Computed values

La2Cu4GaAl (P-3m1) by DFT-r2SCAN -> unscreened free-electron (Drude) plasma energy 4.27 eV, lowest bare plasma energy over all polarisations 3.16 eV, lowest-energy plasmon 12.43 eV, plasmonic FOM (−Re ε/Im ε) at 633 nm 0.53, solar absorptivity of the opaque material 37 %, daylight transmission at 10 nm thickness 35 %
HfVIr (Imma) by DFT-r2SCAN -> unscreened free-electron (Drude) plasma energy 4.10 eV, lowest bare plasma energy over all polarisations 3.55 eV, lowest-energy plasmon 16.70 eV, solar absorptivity of the opaque material 41 %, daylight transmission at 10 nm thickness 17 %, hyperbolic spectral bandwidth Δ(ħω) 0.00 eV
Pt2CuSn (I4/mmm) by DFT-r2SCAN -> unscreened free-electron (Drude) plasma energy 7.02 eV, lowest bare plasma energy over all polarisations 5.95 eV, lowest-energy plasmon 14.98 eV, plasmonic FOM (−Re ε/Im ε) at 633 nm 0.04, solar absorptivity of the opaque material 38 %, daylight transmission at 10 nm thickness 33 %
TiTaPdPt (P4mm) by DFT-r2SCAN -> unscreened free-electron (Drude) plasma energy 4.30 eV, lowest bare plasma energy over all polarisations 3.40 eV, lowest-energy plasmon 12.65 eV, plasmonic FOM (−Re ε/Im ε) at 633 nm 0.04, solar absorptivity of the opaque material 41 %, daylight transmission at 10 nm thickness 19 %
Ag3Al5 (Amm2) by DFT-r2SCAN -> unscreened free-electron (Drude) plasma energy 6.84 eV, lowest bare plasma energy over all polarisations 6.49 eV, lowest-energy plasmon 12.90 eV, plasmonic FOM (−Re ε/Im ε) at 633 nm 1.1, solar absorptivity of the opaque material 19 %, daylight transmission at 10 nm thickness 16 %
Au8Zn2Si (Immm) by DFT-r2SCAN -> unscreened free-electron (Drude) plasma energy 6.65 eV, lowest bare plasma energy over all polarisations 5.85 eV, plasmonic FOM (−Re ε/Im ε) at 633 nm 1.1, solar absorptivity of the opaque material 26 %, daylight transmission at 10 nm thickness 31 %, hyperbolic spectral bandwidth Δ(ħω) 0.00 eV
SrMgIrO6 (P312) by DFT-r2SCAN -> unscreened free-electron (Drude) plasma energy 0.67 eV, lowest bare plasma energy over all polarisations 0.57 eV, lowest-energy plasmon 0.81 eV, optical transparency window width ΔE above the plasmon 0.34 eV, solar absorptivity of the opaque material 64 %, daylight transmission at 10 nm thickness 35 %
Ca2Ni4SnSb3 (P-4m2) by DFT-r2SCAN -> unscreened free-electron (Drude) plasma energy 4.57 eV, lowest bare plasma energy over all polarisations 3.89 eV, lowest-energy plasmon 14.56 eV, plasmonic FOM (−Re ε/Im ε) at 633 nm 0.27, solar absorptivity of the opaque material 44 %, daylight transmission at 10 nm thickness 46 %
Sc8AsP3Te3 (R-3m) by DFT-r2SCAN -> unscreened free-electron (Drude) plasma energy 2.52 eV, lowest bare plasma energy over all polarisations 1.49 eV, lowest-energy plasmon 16.79 eV, solar absorptivity of the opaque material 60 %, daylight transmission at 10 nm thickness 46 %, hyperbolic spectral bandwidth Δ(ħω) 0.04 eV
NiCu5Ga2 (Pbam) by DFT-r2SCAN -> unscreened free-electron (Drude) plasma energy 6.51 eV, lowest bare plasma energy over all polarisations 6.28 eV, lowest-energy plasmon 16.27 eV, plasmonic FOM (−Re ε/Im ε) at 633 nm 0.51, solar absorptivity of the opaque material 27 %, daylight transmission at 10 nm thickness 27 %
Sr2Au4GaAl3 (P-4m2) by DFT-r2SCAN -> unscreened free-electron (Drude) plasma energy 4.97 eV, lowest bare plasma energy over all polarisations 3.08 eV, lowest-energy plasmon 8.67 eV, plasmonic FOM (−Re ε/Im ε) at 633 nm 0.76, solar absorptivity of the opaque material 28 %, daylight transmission at 10 nm thickness 27 %
YNiZn (Pmma) by DFT-r2SCAN -> unscreened free-electron (Drude) plasma energy 3.54 eV, lowest bare plasma energy over all polarisations 2.75 eV, lowest-energy plasmon 13.79 eV, plasmonic FOM (−Re ε/Im ε) at 633 nm 0.34, solar absorptivity of the opaque material 36 %, daylight transmission at 10 nm thickness 27 %